formula	space group	system	method	remark	workfunction [eV]
hexagonal In3RuY2	P63/mmc, hexagonal	(10-10) face, 5.0 Å slab	DFT-HSE06	-	3.38
orthorhombic As3CuGe2	Imm2, orthorhombic	(0 1 0) face, 5.9 Å slab	r²SCAN-L	-	4.89
AuMgPdY	-	film with its surfaces parallel to the (110) planes, approximately 12 Å thick, with Ag on the outermost Au sites	vdW-DF3-opt2	-	3.63
orthorhombic CaCuMg	Pbcm, orthorhombic	(1 0 0) face, 17.1 Å slab	DFT-r2SCAN	-	2.82
PdNi5	P-3m1	(10-10) surface, 4.4 Å film	DFT-HSE06	doubtful: the cells may be in different spin or electronic states, so their differences needn't come from the stated change	4.36
SrPdSi3	I4mm	(100) surface, 8.5 Å film	DFT-HSE06	-	3.89
tetragonal FeMn4Ti5	P4/mmm, tetragonal	(1 0 1) face, 11.5 Å slab	DFT-r2SCAN	doubtful	3.62
orthorhombic AgCu6	Immm, orthorhombic	(1 0 0) face, 6.6 Å slab	DFT-r2SCAN	-	4.27
monoclinic In2Te	C2/m, monoclinic	(0 1 0) face, 10.9 Å slab	DFT-HSE06	-	4.21
CoFe2	-	film with its surfaces parallel to the (001) planes, ~12 Å thick ({110} of the parent cubic lattice), outermost Fe replaced by Ru	DFT-PBEsol	-	5.45
Hf3GaN	Cmcm	(110) surface, 9.5 Å film	DFT-HSE06	-	3.50
orthorhombic AuBaGa2Mg	Imm2, orthorhombic	(1 0 0) face, 6.7 Å slab	r²SCAN+SOC	-	3.17
tetragonal Ni2Ti3	P4/mmm, tetragonal	(1 1 0) face, 8.4 Å slab	DFT-r2SCAN	-	3.93
Ni3Sn-type InTi3	-	(10-10) face, 5.1 Å slab	DFT-r2SCAN	-	3.96
AuGa	-	(10-10) film, about 10 Å thick, with Pb for the outermost Ga	DFT (LDA)	-	4.05
tetragonal Ga5MoSc2	I4mm, tetragonal	(1 0 0) face, 9.2 Å slab	DFT-HSE06	-	4.40
Zr4Se3Te5	Pm	sheet, 1 layer	r²SCAN+D3(BJ)	-	4.96
Ti4TaRu3Cu2	R3m	(11-20) surface, 8.7 Å film	DFT-r2SCAN	-	4.36
hexagonal AsC2Hf4Te	P-6m2, hexagonal	(11-20) face, 5.1 Å slab	rev-vdW-DF2	-	4.12
tetragonal NpRu2Si2	I4/mmm, tetragonal	(1 0 0) face, 6.2 Å slab	DFT (LDA)	-	4.53
In2GaSb3	Imm2	(010) surface, 6.8 Å film	DFT-PBEsol	-	4.52
NiSc	-	film with its surfaces parallel to the (110) planes, approximately 9 Å thick, with Pt on the outermost Ni sites	BEEF-vdW	-	3.79
tetragonal Au2CaSi2	I4/mmm, tetragonal	(1 0 0) face, 6.5 Å slab	DFT-HSE06	-	4.16
tetragonal Ta3W5	P4/mmm, tetragonal	(1 1 0) face, 9.0 Å slab	DFT-r2SCAN	-	4.78